Calculated properties

Crystal	Symmetry	System	Functional	Remark	⁹¹Zr Fermi contact term A_iso [MHz]
monoclinic ZrO2	P21/c	N on O's site next to interstitial H, charge +1, spin 1/2, on the O site with 3 Zr at a mean 2.09 Å, about C1 symmetry, nucleus: Zr with 6 O at 2.05 to 2.23 Å and 1 N at 2.37 Å, 2.37 Å from the atom with the most spin	HSE06	this charge is never the stable one; the isotropic part is numerically unsure by about 3 MHz; the isotropic part lacks core polarization	-5.74